Simulation summary

Formula	System	Method	Remark	Energy of the transition state measured from the separated neutral dangling bond, H2 gas molecule and hole at the top of the In0.5Ga0.5As valence band [eV]
a Ga dangling bond (backed by two As and one O) near the interface of Al2O3 on cation-terminated In0.5Ga0.5As(001)	0.5 Å into the In0.5Ga0.5As from interface 1, the upper cation-terminated (001) face of In0.5Ga0.5As against Al2O3, total charge +1, reaction: Ga-H + H in a bond of the channel → bare Ga + H2	r2SCAN	one path at one site in one model; the bonds that change differ from those named; not checked against measurements	0.50